Computed values

compound & space group & case & method & remark & result \\
\hline
rhombohedral Bi1 Mg2 O6 Rh1 & R3 & Co$_{\mathrm{Rh}}$ center, substituted fraction x = 1/4 & PBEsol & - & density of states within about 0.4 eV of the Fermi level 0.366 states/eV per atom \\
tetragonal Bi2 Ca2 Cs1 Rb1 & P4mm & neutral Va$_{\mathrm{Bi}}$ center (site 1 of 2), 24-atom supercell, referenced to the pure elements & PBEsol & - & formation energy 3.23 eV \\
cubic Ag1 Cu4 Ti1 & F$\bar{4}$3m & - & optB86b-vdW & - & density of states within about 0.4 eV of the Fermi level 0.625 states/eV per atom \\
PtZn3 & I4/mmm & (100) surface, 5.7 Å film & r²SCAN & - & work function 4.42 eV \\
VNiGa2 & P4/mmm & (110) surface, 3.8 Å film & MACE-MPA-0 (machine-learned potential) & - & surface energy 1.31 J/m² \\
triclinic Nb1 Ta4 Ti2(010) surface & P$\bar{1}$ & slab thickness = 6.1 Å & r²SCAN & - & mean distance to the nearest neighbour 2.680 Å; distance between the film's outermost nuclei 4.881 Å; shortest distance between two atoms 2.638 Å \\
Li2ClBr & P-4m2 & neutral Cl vacancy, 32-atom cell, from the pure elements & r²SCAN & - & formation energy 5.07 eV \\
Ca2YAl9 & R-3m & neutral Ca-on-Al antisite (site 2 of 3), 48-atom cell & HISS & - & density of states within about 0.4 eV of the Fermi level 0.336 states/eV per atom \\
tetragonal Co1 Cu1 La1 P2 & I$\bar{4}$m2 & - & LDA & doubtful: it includes the strain energy of another functional's geometry & formation energy -0.91 eV per atom \\
SrTeO4 & I41/a & neutral Sr vacancy, 24-atom cell, from the pure elements & PBEsol & - & formation energy 11.05 eV \\
orthorhombic Ga1 In1 S2 Se1 & Cmc2$_1$ & nanosheet, 1-layer slab & LDA & - & electron affinity 4.83 eV \\
Cs2As3 & Fmmm & - & HSE06 & - & lattice constant a 9.796 Å; lattice constant b 10.55 Å; lattice constant c 15.91 Å; density 3.964 g/cm³; mean distance to the nearest neighbour 2.941 Å; mean distance from As to its 2 nearest neighbours 2.380 Å \\
tetragonal Cu4 Mn1 Sc5(101) surface & P4/mmm & slab thickness = 12.5 Å & PBEsol & - & magnetic moment 0.20 μB per atom \\
cubic As1 Br6 Fr2 Na1 & Fm$\bar{3}$m & - & M06-HF & - & calculated widest gap near the Fermi level 8.004 eV; calculated gap between filled and empty levels 8.004 eV \\
monoclinic H3 I1 Li1 N1 & P2$_1$ & Ni$_{\mathrm{Li}}$ center, substituted fraction x = 1/12 & r2SCANh & - & calculated widest gap near the Fermi level 2.618 eV; calculated gap between filled and empty levels 2.618 eV; net spin moment of the cell 1 μB; largest spin moment on one atom 0.937 μB \\
trigonal Fe1 Si2 Zr6 & P31m & In$_{\mathrm{Si}}$ center, substituted fraction x = 1/6 & PBEsol & - & substitution energy 1.53 eV \\